Computed values

At the r2SCAN+rVV10 level, cubic Co2MnSi(110)/cubic Cu3TaSe4(110) (remark: this method failed a lab check: work of separation) shows an interface separation energy of 1.38 J/m^2.

According to r2SCAN+rVV10, tetragonal Hf3Ge2(111)/orthorhombic Cu2ZnSiS4(110) (remark: this method failed a lab check: work of separation) has an interface separation energy of 1.86 J/m^2.

At the r2SCAN+rVV10 level, P6222 NbGe2(10-10) on Fm-3m LaH2(110) shows an interface separation energy of 1.94 J/m^2, a minimum interfacial distance of 1.96 Å and a contact potential of 2.06 eV.

According to r2SCAN+rVV10, tetragonal AlInP2(100) [zincblende (110)]/orthorhombic SrTa2O6(001), lattice match 4 has an interface separation energy of 0.794 J/m^2, a minimum interfacial distance of 1.83 Å and an interface dipole (ID) of 1.49 eV.